Simulation summary

With ωB97M-V//ωB97X-D3(BJ), we obtain for the gas-phase dissociation C6F14⁻ (much stretched) → n-C4F9⁻ + C2F5 (parent molecule: perfluorohexane) (remark: not checked against measurements) a 0 K dissociation energy of 1.68 eV.

With ωB97M-V//ωB97X-D3(BJ), we obtain for the gas-phase dissociation MoOCl(NMe2)⁺ → MoOCl + NMe2⁺ (remark: not checked against measurements; a ground state's spin is unsure; the ion is taken intact, though it has a lower isomer) a 0 K dissociation energy of 4.64 eV.

With ωB97M-V//ωB97X-D3(BJ), we obtain for the gas-phase dissociation InH2(NMe2)⁻ → InH(NMe2)⁻ + H (remark: not checked against measurements) a 0 K dissociation energy of 1.86 eV.

With ωB97M-V//ωB97X-D3(BJ), we obtain for the gas-phase dissociation CF3OO⁺ (in loosely held pieces) → CF3O + O⁺ (parent molecule: trifluoromethylperoxyl radical) (remark: not checked against measurements; unsure, as CCSD(T) disagrees) a 0 K dissociation energy of 6.02 eV.

Calculations on the gas-phase dissociation MoCpH2⁻ → MoH2 + Cp⁻ with ωB97M-V//ωB97X-D3(BJ) (remark: not checked against measurements) yield a 0 K dissociation energy of 2.83 eV.

With ωB97M-V//ωB97X-D3(BJ), we obtain for the gas-phase dissociation Mg(NH2)(OtBu)⁻ → Mg(OtBu)⁻ + NH2 (remark: not checked against measurements) a 0 K dissociation energy of 2.49 eV.

Calculations on the dissociation of gaseous GeH3(NCO)⁻ into GeH3⁻ and NCO with ωB97M-V//ωB97X-D3(BJ) (remark: not checked against measurements) yield a 0 K dissociation energy of 2.50 eV.

Calculations on F atom loss from gas-phase CFBr3⁻ to give CBr3⁻ with ωB97M-V//ωB97X-D3(BJ) (remark: not checked against measurements) yield a 0 K dissociation energy of 3.52 eV.

Calculations on the gas-phase dissociation SiMe3(SH)⁺ → SiMe2(SH) + CH3⁺ with ωB97M-V//ωB97X-D3(BJ) (remark: not checked against measurements) yield a 0 K dissociation energy of 4.70 eV.

With ωB97M-V//ωB97X-D3(BJ), we obtain for the gas-phase dissociation MoO2(NMe2)2⁺ → MoO2(NMe2) + NMe2⁺ (remark: not checked against measurements; a ground state's spin is unsure; the ion is taken intact, though it has a lower isomer) a 0 K dissociation energy of 4.11 eV.

With ωB97M-V//ωB97X-D3(BJ), we obtain for the fragmentation pathway [RuH(PF3)4]⁺ → Ru(PF3)4 + [H]⁺ (gas phase) (remark: not checked against measurements) a 0 K dissociation energy of 9.01 eV.

With ωB97M-V//ωB97X-D3(BJ), we obtain for the gas-phase dissociation Rh(allyl)(CO)3⁻ (rearranged) → Rh(allyl)(CO)2⁻ + CO (remark: not checked against measurements) a 0 K dissociation energy of 0.57 eV.